Simulation summary

UPd₂Na₂S₄ [C2/m, #12] was studied in r²SCAN, where its V/N equals 20.4 Å3/atom. Within r2SCAN+U, W₂Cr₃Mn₃O₁₆ [P1, #1] is found to have a V/N of 11.2 Å3/atom. Sc₃As [I4̄, #82] was studied in r²SCAN, where its V/N equals 21.3 Å3/atom. Within r²SCAN, CrBeRbS₃ [Cmcm, #63] is found to have a V/N of 20.5 Å3/atom. K₂RbCsOBr₂ [I4mm, #107] was studied in r2SCAN+rVV10, where its V/N equals 33.4 Å3/atom. Zn₂Rh₅Y₂Sb [P4/mbm, #127] was studied in r²SCAN, where its V/N equals 16.8 Å3/atom. Within r2SCAN+U, VCrO₅ [Pnma, #62] is found to have a V/N of 13.2 Å3/atom. Ga₆Fe₆Er [Immm, #71] was studied in r²SCAN, where its V/N equals 14.1 Å3/atom.